Computed values

crystal, case, theory, remark, result
gas-phase reaction SbH2(NEt2) → SbH3 + EtN=CHMe, -, PBE0-D3(BJ), not checked against measurements, ΔrH(298 K) 55.3 kJ mol⁻¹; entropy change of the reaction at 298 K and 1 bar 164 J/(mol K)
Al(C2H5)3F on Al/Rh-terminated RhAl(110), -, rev-vdW-DF2, this method missed its lab check; a bond is so stretched that an adsorbate may be little more than its pieces, "ΔE_form (ref. Al(s), CH4(g), HF(g), H2(g)) 1.32 eV"
Mo(110) with half a monolayer of O adsorbed at three-fold hollows in a (2×1) pattern, "N atom (in C9H17N2Zr; bonded to 2 C and Zr, and to Mo of the surface) of reacted ZrCp(NMe2)3 (split into C9H17N2Zr (on Mo and O) and C2H6N (on Mo)), coverage 0.89 per nm²", RPBE ΔSCF on r²SCAN+rVV10 geometries, "its lab check passed, but had no case like this; other products may be lower", "N 1s binding energy (referenced to the Fermi level, calibrated to one measured line) 398.26 eV"
oxygen interstitial close to the amorphous Al2O3/amorphous InGaZnO4 interface, "0.8 Å into the amorphous InGaZnO4 from interface 1, bonded to 1 O at charge +2, bonded to 1 Al + 1 Ga + 1 Zn at charge -2", HSE06, one site in one model; a metastable level; the glass itself may hold the carrier; includes a wider rearrangement of the stack; the defect moves or rebonds away from this site; not converged with the cell's size; this method missed its lab check, thermodynamic charge-state transition energy (-1/-2) measured from the valence band top of amorphous Al2O3 0.31 eV; E_CBM(a-Al2O3) − ε(-1/-2) 5.13 eV
bond scission of adsorbed CHCOH that gives CCOH* and H* on ruthenium (0001), -, harmonic transition-state theory on optB88-vdW//rev-vdW-DF2, the same calculation in rev-vdW-DF2 missed its lab check on barriers, "decadic logarithm of the forward rate coefficient in s⁻¹ at 200 °C 5.9; decadic logarithm of the forward rate coefficient in s⁻¹ at 300 °C 7.2; decadic logarithm of the forward rate coefficient in s⁻¹ at 400 °C 8.1; log₁₀(k_−1/s⁻¹), reverse step, per site with θ = 1 for each reacting adsorbate, T = 300 °C 7.0; reactive sticking coefficient at 300 °C (log10) 0.0"
reaction Ru(acac)2(CO)2* → Ru(acac)(CO)2* + acac* on Ru/Si-terminated CsCl-type RuSi(110), acac: acetylacetonate, rev-vdW-DF2, DFT didn't follow the whole path, "d_TS(Ru-O), breaking bond 2.15 Å; abs(ν_imag) at the TS, rigid slab 80 cm⁻¹; total net Bader charge of the adsorbed species in the TS geometry -1.15 e; zero-point energy correction to the forward activation energy -0.10 eV"
tetragonal (P42/nmc) ZrO2 with Si on 6.25% of the cation sites, "clamped to the polar phase's (111) plane at +2% biaxial strain, in its own lowest orientation, one quasi-random Zr30Si2O64 cell", PBEsol, "the same calculation in r2SCAN+rVV10 missed its lab check; the tetragonal cell is distorted, and is tetragonal only on average", energy difference with respect to the film in the monoclinic phase -37.7 meV per formula unit
anatase TiO2 with 1 Ca for Ti and 1 O vacancy in 16 formula units, "lowest arrangement found, stress-free, space group Pm, the ideal anatase cell's axes a ≤ b", r²SCAN+rVV10, not checked against measurements; functionals give different space groups; includes local shifts around the defects, mean Ti polar displacement along the a axis 0.000 Å; b component of the average Ti polar displacement 0.009 Å; average polar displacement of Ti along c 0.004 Å
"HfO2:Sc,P (9.38 and 9.38 cat%, respectively) in the monoclinic P21/c phase", "stress-free, one quasi-random Hf26Sc3P3O64 cell", r²SCAN+rVV10, -, average Born effective charge of Sc 3.89 e; average Born effective charge of Hf 5.08 e; average Born effective charge of P 4.50 e; average Born effective charge of O -2.46 e
"InAs:S (F-43m, [S] = 1.1×10²¹ cm⁻³, 6.25% of the As sublattice)", "periodic array of neutral dopants, at the undoped r2SCAN+rVV10 lattice, no spin-orbit coupling", LAK on r²SCAN geometries, the same calculation in HSE06 missed its lab check, calculated E_g(charged) − E_g(neutral) for the undoped host with as many extra electrons in jellium -0.014 eV
"initially bare Si0.5Ge0.5(100), with buckled dimers (p(2×2)), after adsorbing 6.5 Br per nm²", "reaction HBr(g) → Br(surface) + 1/2 H2(g), 1.23 nm² cell", rev-vdW-DF2//r²SCAN+rVV10, r2SCAN+rVV10 missed its lab check on metals; one random arrangement of the alloy, mean differential reaction energy over the range from zero to this coverage -1.50 eV
c-Si, "S–O complex (S_Si–O_i), charge +1, spin 1/2, about C1 symmetry, nucleus: Si with 4 Si at 2.35 to 2.36 Å, 3.64 Å from the atom with the most spin", PBEsol on HSE06 geometries, the isotropic part lacks core polarization, A_iso(²⁹Si) -23.4 MHz; ²⁹Si anisotropic hyperfine parameter b (with A∥ = a + 2b) -2.16 MHz